With r2SCAN meta-GGA, we obtain for RbSbOF4 in P-1 a net moment of 0.0 μB/atom. Calculations on TeSe in P1 with r2SCAN+rVV10 yield a net moment of 0.0 μB/atom.